First-principles data

Q: What does SevenNet-l3i5 (machine-learned potential) give for Pd3Pt3Si2 (Pmmm, orthorhombic)?
A: The volume is 14.8 Å³/atom.

Q: What does DFT (PBEsol) give for Ge8Mo3Ti (Pm, monoclinic) (uniaxially strained by -2% along [100])?
A: The volume is 15.5 Å³/atom.